First-principles data

* hydroxylated monoclinic ZrO2(-111), with 4.5 bridging OH per nm², surface Zr atom (bonded to 6 O, and to N of the adsorbate; 1.5 Å below the adsorbate-free surface's top heavy atom) beside the adsorbed product of the step O-Zr(NMe2)3* + H2O → O-Zr(NMe2)2(OH)* + HNMe2 (earlier: Zr(NMe2)4 binds at O-H and loses NMe2 as HNMe2), coverage 0.75 per nm²: r2SCAN ΔSCF on r2SCAN+rVV10 geometries (remark: its lab check passed, but had no case like this; the product may have lower forms; less sure for a transition metal in a compound) zirconium 3d5/2 core-electron binding energy shift (ΔCEBE) from the same level in the substrate -0.08 eV, Zr 3d5/2 CLS in the initial-state approximation, relative to the substrate peak -0.09 eV, final-state term of ΔEB(Zr 3d5/2) relative to the substrate peak 0.01 eV